LiMg26Se26At (F-43m) by HSEsol → calculated band gap 3.27 eV